Calculated properties

one Ta atom on suspended single-layer h-BN with a 21.8° tilt GB made of 5-7 rings, B-B bonded
functional: rev-vdW-DF2 on r2SCAN+rVV10 geometries
remark: the same calculation in r2SCAN+rVV10 missed its lab check
binding energy at the most stable site, relative to the free atom (positive = bound): 1.99 eV
energy of the transition state for crossing the sheet, with the free atom as zero: 0.07 eV
most favourable site energy, adatom on the perfect sheet taken as zero: -1.32 eV
ΔETS for passing through the sheet (ref. adatom on pristine sheet): 0.73 eV

AlN (wurtzite), Mg content 16.7% and Si content 16.7% of cation sites, fully relaxed Al32Mg8Si8N48 supercell, one special quasi-random structure
functional: r2SCAN+rVV10
mean atomic charge of Al from Bader analysis: 2.50 e
mean atomic charge of Mg from Bader analysis: 1.70 e
mean atomic charge of Si from Bader analysis: 3.15 e
mean atomic charge of N from Bader analysis: -2.47 e

zinc blende carborundum, Bi incorporated on the C sublattice (Bi_C), under the most favourable growth conditions for the dopant, Δμ_Bi = 0 eV and Δμ_C = -0.59 eV relative to the elemental phases
functional: r2SCAN with HSE06 band edges + a hydrogenic model with r2SCAN's band mass
remark: not converged with the cell's size; not checked against measurements
E_f(q = 0, EF = E_VBM): 8.87 eV

amorphous InGaZnO_x (In/Ga/Zn molar ratio 10/1/1), In atom (bonded to 6 O; to 5 O without the defect; 3.88 Å from the defect) at an O vacancy (charge 0; the missing O was bonded to 3 In; nearest metals In at 1.9 Å, In at 2.0 Å, In at 2.3 Å, In at 3.5 Å and In at 3.8 Å)
functional: HSE06 on r2SCAN geometries
remark: such values missed their lab check, which had only other elements; a learned potential made the glass; it may ionize in a larger cell
¹¹⁵In nuclear quadrupole coupling constant (C_Q): -134 MHz